First-principles data

| Compound | System | Functional | Remark | Result |
|---|---|---|---|---|
| amorphous InGaZnO4 (cooled at 3 K/ps) | In atom (bonded to 6 O; 2.64 Å from the defect) at interstitial H (charge -1; as a hydroxyl; nearest metals Ga at 2.4 Å, Ga at 2.4 Å, In at 2.6 Å, In at 2.7 Å and In at 2.9 Å) | HSE06 on r²SCAN geometries | such values missed their lab check, which had only other elements; a learned potential made the glass; metals trap two of the electrons, and in HSE06 such forms are almost never as stable as charge +1; the sign means little, as η is near 1 | quadrupole coupling C_Q of ¹¹⁵In -286 MHz |
| amorphous phase of In-Ga-Zn-O with 5:1:3 cation stoichiometry | In atom (with a share of the trapped electrons; neighbours O at 2.26, 2.32, 2.47 and 2.51 Å; nearest metal Ga at 3.12 Å; 3.08 Å from the defect) at interstitial H (charge -1; as a hydroxyl; nearest metals Zn at 2.4 Å, In at 2.5 Å, In at 2.6 Å, In at 2.9 Å and In at 3.1 Å) | HSE06 on r²SCAN geometries | such values missed their lab check, which had only other elements; a learned potential made the glass; it may ionize in a larger cell; metals trap two of the electrons, and in HSE06 such forms are almost never as stable as charge +1; includes a lasting rearrangement of the glass | quadrupole coupling C_Q of ¹¹⁵In -217 MHz; field-gradient asymmetry η 0.43 |
| amorphous In-Ga-Zn oxide (In:Ga:Zn = 10:1:1) | In atom (bonded to 7 O; to 6 O without the defect; 3.61 Å from the defect) at interstitial H (charge +1; as a hydroxyl; nearest metals In at 2.6 Å, In at 2.7 Å, In at 2.8 Å, Ga at 3.0 Å and In at 3.2 Å) | r²SCAN | such values missed their lab check, which had only other elements; a learned potential made the glass | quadrupole coupling C_Q of ¹¹⁵In 148 MHz; field-gradient asymmetry η 0.88 |
| a-InZnO (In:Zn = 1:1) | In atom (bonded to 6 O at 2.11 to 2.46 Å), defect-free, quenched sample 3 | r²SCAN | such values missed their lab check, which had only other elements; a learned potential made the glass | quadrupole coupling C_Q of ¹¹⁵In 220 MHz; field-gradient asymmetry η 0.57 |
| amorphous phase of In-Ga-Zn-O with 5:1:6 cation stoichiometry | In atom (bonded to 4 O at 2.05 to 2.10 Å), defect-free, quenched sample 2 | r²SCAN | such values missed their lab check, which had only other elements; a learned potential made the glass | quadrupole coupling C_Q of ¹¹⁵In 157 MHz; field-gradient asymmetry η 0.81 |
| amorphous In2O3 | In atom (bonded to 5 O; 3.99 Å from the defect) (the lower in coupling of 2 such) at an O vacancy (charge 0; the missing O was bonded to 4 In; nearest metals In at 2.0 Å, In at 2.0 Å, In at 2.4 Å, In at 2.7 Å and In at 4.0 Å) | HSE06 on r²SCAN geometries | such values missed their lab check, which had only other elements; a learned potential made the glass; it may ionize in a larger cell | quadrupole coupling C_Q of ¹¹⁵In -191 MHz |
| amorphous phase of In-Ga-Zn-O with 2:1:1 cation stoichiometry | In atom (bonded to 6 O; to 5 O without the defect; 3.63 Å from the defect) at an O vacancy holding one H (charge +1; as H on metal; the missing O was bonded to 1 In, 1 Ga and 1 Zn; nearest metals Ga at 1.7 Å, Zn at 2.1 Å, In at 2.1 Å, In at 3.6 Å and In at 3.8 Å) | HSE06 on r²SCAN geometries | such values missed their lab check, which had only other elements; a learned potential made the glass | quadrupole coupling C_Q of ¹¹⁵In 273 MHz |
| amorphous phase of In-Ga-Zn-O with 1:3:2 cation stoichiometry | In atom (bonded to 5 O; 3.28 Å from the defect) at interstitial H (charge +1; as a hydroxyl; nearest metals Ga at 2.5 Å, Ga at 2.6 Å, In at 2.9 Å, In at 3.3 Å and Zn at 3.5 Å) | LAK on r²SCAN geometries | such values missed their lab check, which had only other elements; a learned potential made the glass; the sign means little, as η is near 1 | quadrupole coupling C_Q of ¹¹⁵In 209 MHz |
| a-InGaO (In:Ga = 3:1) | In atom (bonded to 5 O and 1 H; to 5 O without the defect; 1.97 Å from the defect) at interstitial H (charge -1; as H on metal; nearest metals In at 1.9 Å, In at 2.0 Å, Ga at 3.0 Å, In at 3.1 Å and In at 3.4 Å) | HSE06 on r²SCAN geometries | such values missed their lab check, which had only other elements; a learned potential made the glass; usually not the lowest form at this charge; includes a lasting rearrangement of the glass | quadrupole coupling C_Q of ¹¹⁵In 376 MHz |
| amorphous In-Ga-Zn oxide (In:Ga:Zn = 3:1:2) | In atom (bonded to 6 O at 2.09 to 2.26 Å), defect-free, quenched sample 2 | r²SCAN | such values missed their lab check, which had only other elements; a learned potential made the glass; the sign means little, as η is near 1 | quadrupole coupling C_Q of ¹¹⁵In 122 MHz; field-gradient asymmetry η 0.95 |
| amorphous phase of In-Ga-Zn-O with 1:3:6 cation stoichiometry | In atom (bonded to 5 O; to 6 O without the defect; 2.43 Å from the defect) at an O vacancy (charge +2; the missing O was bonded to 1 In and 3 Zn; nearest metals Zn at 2.2 Å, In at 2.4 Å, Zn at 2.8 Å, Ga at 3.0 Å and Zn at 3.0 Å) | HSE06 on r²SCAN geometries | such values missed their lab check, which had only other elements; a learned potential made the glass | quadrupole coupling C_Q of ¹¹⁵In 157 MHz |
| amorphous In-Ga-Zn oxide (In:Ga:Zn = 4:1:1) | In atom (with a share of the trapped electrons; neighbours O at 2.09, 2.18, 2.23 and 2.49 Å; nearest metal Zn at 3.06 Å; 1.69 Å from the defect) at an O vacancy (charge 0; the missing O was bonded to 3 In and 1 Zn; nearest metals In at 1.7 Å, In at 2.1 Å, Zn at 2.3 Å, In at 2.4 Å and Zn at 3.3 Å) | HSE06 on r²SCAN geometries | such values missed their lab check, which had only other elements; a learned potential made the glass; it may ionize in a larger cell | quadrupole coupling C_Q of ¹¹⁵In 172 MHz; field-gradient asymmetry η 0.58 |
| amorphous phase of In-Ga-Zn-O with 3:1:1 cation stoichiometry | In atom (bonded to 5 O; 3.30 Å from the defect) at an O vacancy holding two H (charge +2; as one H on metal and a hydroxyl; the missing O was bonded to 2 In and 2 Zn; nearest metals In at 2.0 Å, Zn at 2.2 Å, In at 2.4 Å, Zn at 2.7 Å and Zn at 3.1 Å) | LAK on r²SCAN geometries | such values missed their lab check, which had only other elements; a learned potential made the glass | quadrupole coupling C_Q of ¹¹⁵In -275 MHz |
| a-InZnO (In:Zn = 5:1) | In atom (bonded to 6 O; 3.89 Å from the defect) at an O vacancy holding two H (charge 0; as two H on metals; the missing O was bonded to 4 In and 1 Zn; nearest metals Zn at 1.7 Å, In at 2.4 Å, In at 2.6 Å, In at 2.7 Å and In at 2.7 Å) | HSE06 on r²SCAN geometries | such values missed their lab check, which had only other elements; a learned potential made the glass | quadrupole coupling C_Q of ¹¹⁵In 216 MHz |